Simulation summary

With r2SCAN, we obtain for a Sb dopant on a Se site (Sb_{Se}) (4-fold site) in CaY2Se4 [#10] (on 1 of 16 sublattice sites) a net magnetic moment of the simulation cell (spin only) of 1 Bohr magnetons and a maximum local spin moment of 0.440 Bohr magnetons.
With PBEsol, we obtain for a vanadium dopant on a W site in WN2 [#227] (doped with 12.5% vanadium) (remark: doubtful) a net magnetic moment of the simulation cell (spin only) of 0.170 Bohr magnetons and a maximum local spin moment of 0.019 Bohr magnetons.
Calculations on H substituting for O (site 2 of 3) in SrSnO3 [P21/m] (1 in 18) with PBEsol yield a net magnetic moment of the simulation cell (spin only) of 1 Bohr magnetons and a maximum local spin moment of 0.190 Bohr magnetons.
Calculations on a Ni dopant on a Cu site (Ni_{Cu}) (site 2 of 2) in CuBiO2 [#2] (on 1 of 6 sublattice sites) with r2SCAN yield a net magnetic moment of the simulation cell (spin only) of 1 Bohr magnetons and a maximum local spin moment of 0.927 Bohr magnetons.
With vdW-DF2, we obtain for a Sb dopant on a Hg site (Sb_{Hg}) (site 2 of 2) in MgHgZnS3 [#156] (on 1 of 6 sublattice sites) (remark: doubtful: the moment doesn't fit the electron count, so bands are partly filled on this k-mesh) a net magnetic moment of the simulation cell (spin only) of 0.768 Bohr magnetons and a maximum local spin moment of 0.086 Bohr magnetons.
With PBEsol, we obtain for a neutral Cu antisite on the Ni site (Cu_{Ni}) in PdNiCu [#107] (periodic cell with 27 atoms) (remark: doubtful) a net magnetic moment of the simulation cell (spin only) of 5.162 Bohr magnetons.
Calculations on a N dopant on an O site (N_{O}) (1-fold site) in CuSeO4 [#62] (on 1 of 32 sublattice sites) with HSE06 yield a net magnetic moment of the simulation cell (spin only) of 9 Bohr magnetons and a maximum local spin moment of 0.827 Bohr magnetons.
Calculations on a neutral In vacancy (site 1 of 2) in In2S3 [Fddd] (40-atom cell) with PBEsol (remark: doubtful: the cell isn't fully relaxed) yield a net magnetic moment of the simulation cell (spin only) of 1.643 Bohr magnetons and a maximum local spin moment of 0.387 Bohr magnetons.
With r2SCAN+D3(BJ)-ATM, we obtain for a neutral vacant P site (Va_{P}) (site 3 of 4) in Ga5AlP6 [#25] (periodic cell with 24 atoms) (remark: doubtful: the moment doesn't fit the electron count, so bands are partly filled on this k-mesh) a net magnetic moment of the simulation cell (spin only) of 0.889 Bohr magnetons and a maximum local spin moment of 0.105 Bohr magnetons.
Calculations on a Ga dopant on a Sn site (Ga_{Sn}) in CaMn2SnO6 [#146] (on 1 of 4 sublattice sites) with PBEsol yield a net magnetic moment of the simulation cell (spin only) of 31 Bohr magnetons and a maximum local spin moment of 3.583 Bohr magnetons.
With r2SCAN+D3(BJ)-ATM, we obtain for a P dopant on an O site (P_{O}) in rutile SnO2 [#136] (doped with 12.5% phosphorus) a net magnetic moment of the simulation cell (spin only) of 1 Bohr magnetons and a maximum local spin moment of 0.557 Bohr magnetons.
Calculations on N substituting for O (next to 3 Ge) in TiGeO4 [Pmmm] (3.12% N) with vdW-DF-C09 yield a net magnetic moment of the simulation cell (spin only) of 1 Bohr magnetons and a maximum local spin moment of 0.828 Bohr magnetons.
Calculations on a neutral vacant Ca site (Va_{Ca}) in CaFeOSe [#62] (periodic cell with 32 atoms) with r2SCAN+rVV10 yield a net magnetic moment of the simulation cell (spin only) of 0.000 Bohr magnetons and a maximum local spin moment of 3.527 Bohr magnetons.
Calculations on a neutral Fr vacancy in FrK2NbO4 [I-42m] (32-atom cell) with r2SCAN+rVV10 yield a net magnetic moment of the simulation cell (spin only) of 1 Bohr magnetons and a maximum local spin moment of 0.087 Bohr magnetons.
Calculations on an Ag dopant on a Ge site (Ag_{Ge}) in chalcopyrite MgGeP2 (doped with 12.5% silver) with r2SCAN yield a net magnetic moment of the simulation cell (spin only) of 3 Bohr magnetons and a maximum local spin moment of 0.314 Bohr magnetons.
With r2SCAN, we obtain for an Ag dopant on a Hg site (Ag_{Hg}) in ordered Mg0.5Hg0.5O [#166] (on 1 of 13 sublattice sites) a net magnetic moment of the simulation cell (spin only) of 1 Bohr magnetons and a maximum local spin moment of 0.233 Bohr magnetons.